HSE06 run on triclinic GaCsCl3 (010) surface (P-1), 13.3-Å-thick slab finished: theoretical E_gap = 5.05 eV
v2-sregTM run on tetragonal AuY2Si2 (100) surface (P4/mbm), 10.2-Å-thick slab finished: D(E) averaged from about 0.2 eV below to about 0.2 eV above EF = 0.534 states/eV per atom
PBEsol run on TiCoAl (Cmcm) finished: D(E) averaged from about 0.2 eV below to about 0.2 eV above EF = 0.699 states/eV per atom, Hill-averaged shear modulus GH = 82.17 GPa, polycrystalline Young's modulus (Hill) = 209.7 GPa, ν_VRH = 0.276, longitudinal wave velocity of the polycrystalline aggregate = 6.909 km s⁻¹, shear sound speed (polycrystalline) = 3.842 km s⁻¹
HSE06 run on orthorhombic MgCa2Se3 (100) surface (Immm), 4.0-Å-thick slab finished: electron affinity = 2.34 eV
r²SCAN run on trigonal FeBaO6I (P312), neutral O monovacancy, 27-atom supercell, elemental reference states (remark: not the ground state) finished: defect formation enthalpy ΔHf = 1.97 eV
optB88-vdW run on cubic PbHf3 (Pm-3m) finished: K0 = 103 GPa
HSE06 run on tetragonal Pd2CaPAs (100) surface (I4mm), 6.3-Å-thick slab (remark: doubtful) finished: WF = 3.99 eV
HSE06 run on monoclinic GaIn3N2As2 (010) surface (Cm), 9.6-Å-thick slab finished: electron affinity = 4.29 eV
BEEF-vdW run on vacancy-ordered double perovskite Rb2ZrCl6 (Fm-3m), (111) surface, 11.7 Å film finished: theoretical minimum direct energy gap = 3.809 eV
LDA run on tetragonal AuPd3 (100) surface (I4/mmm), 7.9-Å-thick slab finished: D(E) averaged from about 0.2 eV below to about 0.2 eV above EF = 1.707 states/eV per atom
PBEsol+U run on cubic TiAu3NaTe4 (P-43m) finished: Hill-averaged shear modulus GH = 3.95 GPa, polycrystalline Young's modulus (Hill) = 11.47 GPa, elastic stiffness c11 = 52.72 GPa, elastic stiffness c12 = 34.57 GPa
PBEsol run on monoclinic Bi6Sn3Ce2La (C2/m) finished: K0 = 62 GPa